Simulation summary

Compound, Space group, System, Functional, Remark, Substitution energy [eV]
cubic intermetallic YSc7, #225, "La_{Y} center, 1 out of 4", r²SCAN+SOC, -, 0.04
Co3Si, P63/mmc, "Re substituting for Si, 1 in 6", PET-OMAD-S (machine-learned potential), -, 1.10
monoclinic silicon, #11, "C_{Si} center (site 6 of 9), 1 out of 36", DFT-LDA, doubtful: it includes the strain energy of another functional's geometry, 1.68
tetragonal intermetallic Ta3W4Cr, #123, "Mo_{W} center (14-fold site), 1 out of 16", HSE06 hybrid DFT, -, -0.04
tetragonal tungsten silicide (WSi), #129, "Ge_{Si} center, 1 out of 16", PET-OMAD-S (machine-learned potential), -, 0.76
orthorhombic In3NAsSb, #44, "Al_{In} center (site 1 of 3), 1 out of 15", GGA-PBEsol, doubtful: it relaxed to a cell whose proportions differ from the given one's by over 8%, -1.00
In5NAs4, Imm2, "Hg substituting for In (next to 2 N), 1 in 15", BEEF-vdW, doubtful: it includes the strain energy of another functional's geometry, 1.38
orthorhombic indium gallium antimonide (In3Ga2Sb5), #22, "As_{Sb} center (site 3 of 3), 1 out of 15", DFT-LDA, doubtful: it includes the strain energy of another functional's geometry, -0.19
BaCa3Al8, Cm, "In substituting for Al (site 2 of 4), 1 in 24", r2SCAN meta-GGA, -, -0.08
rhombohedral intermetallic Mg5Al9, #166, "Pb_{Al} center (site 1 of 3), 1 out of 36", HSE06 hybrid DFT, -, 0.58
orthorhombic barium gold gallium germanide (BaAu2GaGe), #67, "In_{Ga} center, 1 out of 6", PET-OMAD-S (machine-learned potential), -, 0.15
monoclinic yttrium oxyorthogermanate, #15, "Co_{Ge} center, 1 out of 4", r²SCAN+rVV10, -, 3.30
A15 Mo3Pt, #223, "Ni_{Pt} center, 1 out of 8", GGA-PBEsol, -, 0.55
A15 niobium-germanium, #223, "Ti_{Ge} center, 1 out of 8", r2SCAN meta-GGA, -, 0.67
trigonal Hf3SSe3Te2, #156, "Sb_{S} center, 1 out of 4", TM, doubtful: it includes the strain energy of another functional's geometry, 2.89
monoclinic rhodium silver telluride (RhAgTe4), #10, "Cu_{Ag} center, 1 out of 4", GGA-PBEsol, -, -0.04
AlB2-type vanadium diboride, #191, "Lu_{V} center, 1 out of 8", r2SCAN meta-GGA, -, 0.76
hexagonal intermetallic CaNb6Sn6, #191, "Bi_{Sn} center (site 2 of 3), 1 out of 18", rev-vdW-DF2, doubtful: it includes the strain energy of another functional's geometry, 0.35
BiSb5S2Te7, P1, "Ge substituting for Sb (site 2 of 5), 1 in 10", optB88-vdW, doubtful: it includes the strain energy of another functional's geometry, 0.24
trigonal Sn6Ge5Si, #156, "Ga_{Ge} center (site 2 of 5), 1 out of 15", optB86b-vdW, doubtful: it includes the strain energy of another functional's geometry, -0.38
monoclinic Al6AsSb5, #8, "P_{Sb} center (site 4 of 5), 1 out of 30", optPBE-vdW, doubtful: it includes the strain energy of another functional's geometry, -0.74
rhombohedral hafnium tantalum niobium carbide (HfTa2Nb2C5), #166, "W_{Ta} center, 1 out of 8", r2SCAN meta-GGA, -, 1.86
cubic intermetallic BaSrPt, #216, "Cu_{Pt} center, 1 out of 8", PET-OMat-S (machine-learned potential), -, 2.03
monoclinic cesium cadmium indium phosphide (CsCdInP2), #12, "Se_{P} center (3-fold site), 1 out of 12", HSE06 hybrid DFT, doubtful, -0.60
cubic rubidium potassium phosphide (RbK2P), #225, "S_{P} center, 1 out of 8", r2SCAN meta-GGA, doubtful, -0.48
orthorhombic SrCuO2, -, "In_{Sr} center, 1 out of 8", r2SCAN meta-GGA, -, 4.09
tetragonal intermetallic Y2Zn4GaAl3, #115, "Hg_{Ga} center, 1 out of 4", r²SCAN-L, doubtful: it includes the strain energy of another functional's geometry, 0.68
tetragonal intermetallic BaMg8Al4, #139, "Cd_{Mg} center (10-fold site), 1 out of 32", r2SCAN meta-GGA, -, -0.14
Pd2TlSe3, P-3m1, "Ge substituting for Tl, 1 in 6", MACE-MPA-0+D3(BJ) (machine-learned potential), -, 0.74
Ga3PAsSb, Pmn21, "Be substituting for Ga (next to 1 As, 2 P and 1 Sb), 1 in 12", DFT-LDA, doubtful: it includes the strain energy of another functional's geometry, 0.41
tetragonal CaNi4AsP2, #123, "Sb_{P} center, 1 out of 8", r²SCAN+SOC, -, 1.20
orthorhombic tin silicide (SnSi4), #44, "Sb_{Sn} center, 1 out of 10", DFT-LDA, doubtful: it includes the strain energy of another functional's geometry, 0.52